Crystal & Symmetry & Case & Method & Result & observed \\
\hline
orthorhombic Tl$_2$HgBr$_4$ & #55 & - & r²SCAN+rVV10 & crystallographic density D$_x$ 6.70 g/cc; cohesive energy 2.39 eV/atom & - \\
tetragonal Ba$_2$Fe$_2$OTe$_2$F$_2$ & #139 & - & r2SCAN & maximum local magnetic moment 3.29 Bohr magnetons; magnetization 0.00 T; magnetic energy difference ΔE = E$_{other}$ − E$_{FM}$ (lowest-energy other order) -28 meV per magnetic atom & - \\
orthorhombic MgPtSi & #62 & - & r2SCAN & ΔH$_f$ -0.8 eV/atom & - \\
monoclinic Sr$_2$AuP & #11 & - & r2SCAN & average volume per atom 29 A^3/atom & - \\
SrSO4 & Pmn21 & - & r²SCAN+rVV10 & ΔH$_f$ -2.4 eV/atom & SrSO4 (celestine, Pnma): formation enthalpy = -1444 kJ/mol (298 K) \\
BeTe & P-3m1 & - & r2SCAN & crystallographic density D$_x$ 4.59 g/cc; E$_{hull}$ (compound itself excluded from the hull) 98 meV atom⁻¹; cohesive energy 3.40 eV/atom & BeTe (F-43m): cohesive energy = 661 kJ/mol (heats of formation); BeTe (zincblende, F-43m): density = 5.09 g/cm³ (calculated density) \\
tetragonal AgMnTe$_2$ & #123 & - & r²SCAN+rVV10 & crystallographic density D$_x$ 7.15 g/cc; cohesive energy 3.18 eV/atom; DOS at E$_F$ 0.316 per eV per atom & - \\
tetragonal TlAsO$_4$ & #88 & - & r²SCANh & ΔH$_f$ -1.1 eV/atom & - \\
rhombohedral K$_3$Sr$_2$Bi$_3$Se$_8$ & #166 & - & HSE06 & computed minimum vertical gap between the valence and conduction bands 2.39 eV & - \\
CsRbAu2 & Amm2 & - & HSE06 & computed band-gap energy 0.3 eV & - \\
orthorhombic La$_2$FeO$_2$S$_2$ & #49 & - & r2SCAN & magnetization M 0.0 Bohr magnetons per atom & - \\
hexagonal ordered TaTe$_{0.5}$Se$_{1.5}$ & #186 & - & optB86b-vdW & crystallographic density D$_x$ 8.77 g/cc; E$_{hull}$ (compound itself excluded from the hull) 19 meV atom⁻¹; DOS at E$_F$ 1.01 per eV per atom & - \\
cubic Tl$_3$VS$_4$ & #215 & spin-paired calculation & r2SCAN & computed minimum vertical gap between the valence and conduction bands 2.71 eV & Tl3VS4 (I-43m): optical gap = 1.8 eV (optical transmittance edge) \\
tetragonal CsMn$_2$P$_2$ & #139 & - & r2SCAN & ΔH$_f$ -0.7 eV/atom & - \\
Cs3U3Se2S4 & C2/m & - & PBE & ΔH$_f$ -1.3 eV/atom & - \\
SrRe4Si2 & Cmmm & no spin & PBE & bulk modulus B 132 GPa & - \\